Simulation summary

compound & symmetry & theory & result \\
\hline
Ag$_{7}$PbF$_{12}$ & Cm & DFT (r2SCAN) & Bader volume averaged over Ag sites 17.9 Å³; Bader volume averaged over Pb sites 21.2 Å³; Bader volume averaged over F sites 13.3 Å³ \\
Ba$_{2}$HfVO$_{6}$ & I4/mmm & r2SCAN+U & ΔE to next VB (same spin) 1.08 eV \\
SrPd$_{4}$Zn$_{8}$ & I4/mmm & DFT (r2SCAN) & closest Pd–Zn contact distance 2.59 Å; nearest-neighbour spacing d(Zn–Zn) 2.63 Å; closest Sr–Zn contact distance 3.08 Å \\
Mn$_{2}$Fe$_{2}$NiIrGa$_{2}$ & P$\bar{4}$m2 & DFT (r2SCAN) & Ni NQCC (absolute value) 7.23 MHz; Ni NQR frequency ν$_{NQR}$ (highest line) 3.77 MHz; Ga-site V$_{zz}$ -2.64 ×10²¹ V/m²; asymmetry parameter of the electric field gradient at Ga 0.90; Ga NQCC (absolute value) 10.9 MHz; Ga NQR frequency ν$_{NQR}$ (highest line) 6.15 MHz \\
Sr2PdPt3Ge4 & P-4m2 & DFT (r2SCAN) & density of electronic states at ε$_{F}$ 0.43 per eV per atom \\
La$_{2}$YSb$_{2}$ & P4/mbm & r2SCAN+rVV10 & Fermi-level DOS including spin-orbit effects 0.73 per eV per atom \\
Ag$_{3}$Zn$_{12}$Ga & P4/mmm & DFT (r2SCAN) & 450 nm reflectance 82 %; 550 nm reflectance 85 %; 633 nm reflectance 89 %; 650 nm reflectance 89 % \\
LiAgInF$_{6}$ & P4$_{2}$nm & DFT (r2SCAN) & E above hull 49 meV per atom; cohesive energy per atom 3.71 eV per atom; crystallographic density D$_{x}$ 4.89 g cm⁻³ \\